Computed values

CHGNet 0.3.0 (machine-learned potential) predicts that cubic MnZr₃O [#221] (under uniaxial strain of -3% in the [110] direction, other dimensions fixed) (remark: without LO-TO splitting) has a maximum zone-center phonon frequency (no LO-TO splitting) of 419 1/cm.